DFT results

formula	symmetry	case	measured	functional	remark	surface energy [J/m²]
zirconia (ZrO2)	P42/nmc	(100)-oriented surface, 3.6 Å thin film	ZrO2 (tetragonal, P42/nmc): mean surface energy 0.9 J/m² (nanostructure, surface enthalpy, nanocrystalline samples, area from XRD crystallite size, oxide melt solution calorimetry)	PBEsol	-	0.95
(0001) D019 Mg0.25Cd0.75 surface	-	5.1 Å thin film	-	r²SCAN	doubtful: it includes the strain energy of another functional's geometry	0.56
(11-20) HfNbC2 surface	R-3m	4.8 Å thin film	-	rev-vdW-DF2	doubtful: it includes the strain energy of another functional's geometry	3.80
(110) CdPdO2 surface	Pmna	3.5 Å thin film	-	MACE-MPA-0 (machine-learned potential)	-	0.87
titanium dioxide (TiO2)	P3121	(10-11)-oriented surface, 7.8 Å thin film	TiO2 (rutile, P42/mnm): mean surface energy 2.2 J/m² (anhydrous surface)	LDA	doubtful: it includes the strain energy of another functional's geometry	0.28
(11-20) Cd2PCl surface	R3m	8.6 Å thin film	-	r2SCAN+D4	-	0.32
(100) NbMoAs2 surface	Imm2	6.7 Å thin film	-	PBE	doubtful: it includes the strain energy of another functional's geometry	1.87
Fe3Co2Ni	P4/mmm	(110) surface, 8.1 Å film	-	PBEsol	doubtful: it includes the strain energy of another functional's geometry	2.64
(10-10) wurtzite gallium phosphide surface	-	13.4 Å thin film	GaP (zinc-blende, F-43m): surface energy 1.9 J/m² ((110) face)	LDA	doubtful: it includes the strain energy of another functional's geometry	0.88
(100) SrAu2As2 surface	P4/nmm	6.8 Å thin film	-	PBEsol	-	0.62
(11-20) ScZn2Te3H surface	P-6m2	7.8 Å thin film	-	SevenNet-l3i5 (machine-learned potential)	-	-0.17
(10-10) epsilon-titanium monoxide surface	-	11.4 Å thin film	-	LDA	-	2.39
SrCeO3	P3m1	(11-20) surface, 5.8 Å film	-	MACE-MPA-0 (machine-learned potential)	-	0.84
ScHgGaO4	R3m	(11-20) surface, 8.3 Å film	-	PBEsol	-	0.74
(110) Ta2ReRu surface	Fm-3m	4.5 Å thin film	-	PBE	-	2.47
VReSi4	C2/m	(100) surface, 11.6 Å film	-	PET-OMat-S (machine-learned potential)	-	2.24